Calculated properties

* Ti_5 cluster adsorbed on Ru(0001), best structure from the search, no reaction with the substrate: r2SCAN+rVV10 (remark: this method missed its lab check; the program warned about an electronic state) energy gain per atom on clustering of isolated adatoms (positive if clustering is favorable) -0.16 eV, energy to remove one atom from the cluster as an isolated adatom -0.33 eV, energy per atom above the bulk-metal reference -0.84 eV, cohesive energy per atom of the adsorbed cluster, including its bonding to the surface, vs. free atoms (positive = bound) 5.71 eV, ΔE of fission into supported clusters of size 3 and 2 -0.53 eV
* aluminum (Al) in Fm-3m, No. 225, freestanding 0.42-nm-thick (110)-oriented thin film, 3 monolayers: PBEsol on rescaled r2SCAN geometries (remark: this method missed its lab check on elements' work functions) electron work function 4.27 eV
* ZnO (hexagonal, P63mc) with 2.78% B occupancy on the Zn site (1.2×10²¹ cm⁻³), neutral dopants in a periodic supercell, undoped r2SCAN lattice parameters, without SOC: TASK on r2SCAN geometries (remark: the same calculation in HSE06 missed its lab check) optical band gap widening of the undoped host with the same number of electrons in the rigid-band model 1.281 eV, m*_opt (undoped host, rigid bands, same electron concentration) 0.460 mₑ, unscreened plasmon energy of the undoped host at matched electron density in the rigid-band approximation (RBA) 1.88 eV
* polar orthorhombic (Pca21) Hf0.5Zr0.5O2 with Ce on 6.25% of the cation sites, (001) film at 0% biaxial strain, one quasi-random Hf15Zr15Ce2O64 cell, uniform polarization reversal with oxygen crossing the cation planes, through Pbcm: r2SCAN+rVV10 average anion displacement relative to the cations 0.714 angstrom, path-averaged effective charge of an anion -2.04 e
* diamond (carbon), interstitial Ga (Ga_i), minimum-energy geometry along the jump path: DFT-PBEsol (remark: a rival form or path lies close; the same calculation in r2SCAN missed its lab check) defect relaxation volume in charge state +1 at E_F = E_VBM 19.9 Å³, ΔV_rel (q = +1, E_F = E_C) 20.7 Å³
* alpha-quartz SiO2 in P3221, Mg on Si's site next to interstitial K, charge -1, atom: O with 1 Si at 1.55 Å, 1 Mg at 1.87 Å and 1 K at 2.82 Å, 1.9 Å from the defect: PBEsol ΔSCF on r2SCAN geometries (remark: such values missed their lab check) binding-energy shift of the O 1s photoemission peak from its position in the defect-free material -3.16 eV
* amorphous TiO2 with 4.1 OH per nm², reaction O-[C3H9Si]* + Hf(NMe2)4 → O-Hf(NMe2)3* + [C3H9Si]NMe2 (Hf(NMe2)4 = tetrakis(dimethylamido)hafnium) at a full inhibitor layer of (dimethylamino)trimethylsilane (bound by SiMe3(NMe2) + H* → SiC3H9* + C2H7N; 3.4 per nm²), 1.46 nm² cell, gas at 10 Pa: transition-state theory on optB88-vdW//r2SCAN+rVV10 (remark: not checked against measurements; from a constrained structure, not a true saddle; one patch of a glass that a learned potential made; with estimated vibrations) log10 of the site-normalised net rate (s⁻¹) at 150 °C, parallel reactions not considered -14.0, log10 of the site-normalised net rate (s⁻¹) at 250 °C, parallel reactions not considered -12.5, log10 of the site-normalised net rate (s⁻¹) at 350 °C, parallel reactions not considered -11.4
* gas-phase dissociative ionization e⁻ + Ru(MeCp)2 → Ru(MeCp) + MeCp⁺ + 2 e⁻: ωB97M-V//ωB97X-D3(BJ) (remark: not checked against measurements; a ground state's spin is unsure) thermodynamic threshold energy at 0 K 13.86 eV
* amorphous Al2O3 with 7.2 F atoms/nm², F atom (in F3Si; bonded to Si, and to Al of the surface) of reacted SiF4 (split into F3Si (on Al, F and O) and F (on Al)), adsorption density 0.90 nm⁻²: PBEsol ΔSCF on r2SCAN+rVV10 geometries (remark: not checked against measurements; one small patch, and a learned potential made the glass; the surface is metastable, as it has a lower form; other products may be lower) F 1s binding energy shift relative to F bonded to Si in gas-phase SiF4 -1.12 eV
* first transition state in the aqueous cleavage of the Si-O bond of Si(CH3)(OH)2-OSi(OH)3 (a cluster model of a low-k organosilicate) by HF with H3O⁺, 3 further explicit waters, etchant at 1 mol/L, its parts already together, associative path; at this point: Si-F forms and 2 H transfers: B3LYP-D4/C-PCM interatomic distance r(Si-O) for the bond to the departing group 1.636 angstrom, imag. freq. (abs. value) 239 cm^-1, internuclear distance of the nascent Si–F bond 2.190 angstrom, angle between the forming bond and the leaving-group bond 85 degrees
* gas-phase dissociative ionization e⁻ + GaF3(SMe2) → GaF3 + Me2S⁺ + 2 e⁻: r2SCAN-D4//ωB97X-D3(BJ) (remark: not checked against measurements) thermodynamic threshold energy at 0 K 9.81 eV
* amorphous In-Ga-Zn oxide (In:Ga:Zn = 2:1:1), Ga atom (bonded to 4 O; 3.00 Å from the defect) at interstitial H (charge -1; as H on metal; nearest metals In at 1.7 Å, Zn at 2.3 Å, Ga at 3.0 Å, In at 3.4 Å and In at 3.4 Å): LAK on r2SCAN geometries (remark: such values missed their lab check; a learned potential made the glass; usually not the lowest form at this charge) ⁷¹Ga quadrupolar coupling constant C_Q 13.3 MHz
* gaseous Ge(dmap)2, dmap: 1-dimethylamino-2-propoxo: PBE0-D3(BJ) total dipole moment 0.19 D, HOMO level -5.40 eV, calculated frontier orbital energy gap 5.21 eV, E_ZPVE 906.7 kJ mol⁻¹, S°_298 570 J/(mol K), harmonic vibrational frequency of the most intense IR band 3001 cm^-1
* gas-phase ion-pair formation e⁻ + BMe2(iPr) → BMe(iPr)⁺ + CH3⁻ + e⁻: r2SCAN-D4//ωB97X-D3(BJ) (remark: not checked against measurements) thermodynamic threshold energy at 0 K 10.14 eV
* IGZO (InGaZnO4) in P2/m, No. 10, substitutional Li impurity at the Zn site adjacent to interstitial F (Li_Zn–F_i), cation-ordered supercell, global-minimum configuration found per charge state: DFT-r2SCAN (remark: the supercell may bias an open shell's anisotropy; not checked against measurements) ∂E^f/∂ε_biax, (001) plane, tensile ε > 0, q = -1, E_F = VBM -220 meV/%, formation energy strain slope, uniaxial tension ∥ [100], q = -1, E_F − E_VBM = 0 -63 meV/%
* gas-phase dissociation Zr(MeCp)(OMe)⁻ → Zr(OMe) + MeCp⁻: ωB97M-V//ωB97X-D3(BJ) (remark: not checked against measurements; a ground state's spin is unsure) 0 K dissociation energy 3.15 eV
* Hf(NEt2)4 adsorbed on amorphous HfO2 with 6.7 OH per nm², coverage 0.42 per nm², reacted: HfC16H41N4 (with H from the surface, on O): ωB97M-V//r2SCAN+rVV10 (remark: not checked against measurements; one small patch, and a learned potential made the glass; other products may be lower) ΔE_ads, reactive, from the gas phase (exothermic < 0) -2.28 eV
* inward diffusion of S at the Si-terminated tetragonal MoSi2(112) surface, 1.2 S atoms/nm², from its most stable site on the surface to that up to 2.15 Å deep: r2SCAN+rVV10 + harmonic transition-state theory on rescaled rev-vdW-DF2 geometries and vibrations (remark: not checked against measurements; rough, as the saddle is mainly a motion of other atoms; the saddle leads to a state with a displaced host atom) common logarithm of the first-order rate constant (s⁻¹) at 200 °C -49.3, common logarithm of the first-order rate constant (s⁻¹) at 300 °C -38.5, common logarithm of the first-order rate constant (s⁻¹) at 400 °C -30.9
* gaseous Se(NH2)2, name: diamidoselenium: B2GP-PLYP-D3(BJ)//ωB97X-D3(BJ) (remark: not checked against measurements; the ion is at best metastable) vertical detachment energy of the anion 1.30 eV
* Cu native-oxide surrogate, Cu2O(100) with 5.6 bridging OH per square nanometer, reaction O-H* + Hf(OtBu)4 → O-Hf(OtBu)3* + tBuOH (Hf(OtBu)4 = tetrakis(tert-butoxo)hafnium), surface cell area 1.43 nm²: r2SCAN+rVV10 (remark: not checked against measurements) energy change of reaction from isolated reactants to adsorbed products -1.89 eV, ΔE, separated reactants → separated products -1.09 eV, net reaction energy with reactants and products at infinite separation and the surface annealed -1.23 eV, byproduct desorption energy, E_des 0.80 eV
* adsorbate-free Si(100) with buckled Si-Si dimers in a p(2×2) arrangement, C atom (bonded to 2 H, N and C; one of 2 alike) of intact adsorbed SiH3(NEt2), adsorption density 0.85 nm⁻²: HSE06 ΔSCF on r2SCAN+rVV10 geometries (remark: its lab check passed, but had no case like this; at best metastable, as a reacted form is lower) E_B(C 1s) (adsorbate-free surface E_vac = 0, calibrated to one experimental line) 291.00 eV
* H3O⁺-assisted hydrolysis of In(OH)2(H2O)–OIn(OH)2(H2O) (a cluster mimicking In2O3) at the In–O bond in water, hydrolysis in 1 M etchant with 3 extra explicit solvent waters: ωB97M-V/C-PCM//B3LYP-D4 (remark: this method missed its lab check; the change with temperature is unreliable; the metal has fewer neighbors than in many solids, so may react far more easily than its film; the metal may hold too few waters; ωB97M-V's barriers on metals are below measured ones; forms with a further bridge, which can be much lower, were left out) log10 of the per-bond transition state theory rate in s⁻¹ at 80 °C in 1 M etchant 3.0, log10 of the per-bond transition state theory rate in s⁻¹ at 160 °C in 1 M etchant 4.7
* bare MgO(100) surface, surface Mg atom (bonded to 5 O, and to O of the adsorbate; 0.1 Å above the adsorbate-free surface's top heavy atom; one of 2 alike) beside reacted acetylacetone (enol) (split into C5H7O2 (on Mg) and H (on O)), adsorption density 0.71 nm⁻²: HSE06 ΔSCF on r2SCAN+rVV10 geometries (remark: other products may be lower) Mg 2p3/2 BE shift from the substrate signal 0.58 eV
* B2 HfOs, r²SCAN geometry: DFT-r2SCAN average carrier speed at the Fermi level 9.09 ×10⁵ m/s
* (0001) surface of β-Si3N4 terminated by NH2 (6.0 nm⁻²) and NH (6.0 nm⁻²), etch step (*N)2(*NH)Si(OCH3) + HF(g) + H2O(g) → (*N)2(*NH)SiF + CH3OH(g) + H2O(g) (HF replacing OCH3, with H2O as the proton's relay), cell area 1.50 nm²: RPBE//r2SCAN+rVV10 (remark: not checked against measurements) combined adsorption energy E_ads of both molecules in the pre-reaction complex (negative if favourable) -0.69 eV, E(separated products) − E(separated reactants) -0.88 eV, E(adsorbed products) − E(separated reactants) -1.03 eV, E(both gaseous products desorbed) − E(both adsorbed) 0.15 eV
* F in place of one Ti atom 0.4 Å below the Si/Ti-terminated TiSi(210) surface, axes b < c < a, F relaxes off the site: RPBE on rescaled rev-vdW-DF2 geometries (remark: the same calculation in rev-vdW-DF2 missed its lab check on pure metals) substitutional formation energy E_f (μ_F from gaseous HF minus 1/2 H2, μ_Ti from bulk solid Ti) 1.35 eV, E_segr from a like site at 5.1 Å depth to this site (negative if exothermic) -2.90 eV
* amorphous In-Ga-Zn oxide (In:Ga:Zn = 1:1:4), In atom (bonded to 6 O at 2.07 to 2.33 Å), defect-free, quenched sample 4: LAK on r2SCAN geometries (remark: such values missed their lab check, which had only other elements; a learned potential made the glass) QCC C_Q for In-115 86 MHz
* a-InGaZnO (In:Ga:Zn = 1:1:2), O atom (bonded to 2 In and 2 Zn; 3.18 Å from the defect) at interstitial H (charge +1; as a hydroxyl; nearest metals Zn at 2.2 Å, Zn at 2.5 Å, In at 2.6 Å, In at 2.8 Å and In at 2.8 Å): LAK on r2SCAN geometries (remark: such values missed their lab check; a learned potential made the glass) NQCC C_Q for ¹⁷O -2.98 MHz
* P21/c monoclinic phase of HfO2 with Dy dopants at 18.8% of cation sites and charge-neutralizing O vacancies at 4.69% of sites, 0 GPa, Hf26Dy6O61 quasirandom supercell, single configuration: r2SCAN+rVV10 tr(ε^S)/3 (static, relative) 16.7, lowest principal static dielectric constant at constant strain 14.9, middle eigenvalue of the static dielectric tensor at fixed strain 17.2, largest principal low-frequency dielectric constant, clamped (fixed strain) 18.1
* product complex of the gas-phase silylation Cu(acac)2 + Si2H6 → Cu(SiH3)(acac) + SiH3OC(CH3)(CHC(CH3)(O)), doublet; acac: acetylacetonate: ωB97X-D3(BJ) entropy with respect to the infinitely separated reactants (298 K, 1 bar) -140.6 J/(mol K), sum of Hirshfeld charges on the atoms of the first reactant 0.10 e, sum of atomic spin populations over the first reactant 0.72
* tetragonal (P42/nmc) HfO2 with Si on 6.25% of the cation sites, clamped to the polar phase's (001) plane at +2% biaxial strain, in its own lowest orientation, one quasi-random Hf30Si2O64 cell: r2SCAN+rVV10 (remark: not checked against measurements; the tetragonal cell is distorted, and is tetragonal only on average) orientationally averaged ε_∞ 4.54
* SiHOCH(CH2N(CH3)2)(CH3) on the NiSi(111) surface terminated by both Ni and Si: rev-vdW-DF2 (remark: the surface itself rearranges) sum of net atomic Bader charges over the adsorbate -0.37 e, work-function difference between the surface with and without the adsorbate, one adsorbate per 1.16 nm² -1.65 eV, highest harmonic vibrational frequency of the adsorbate 3051 cm^-1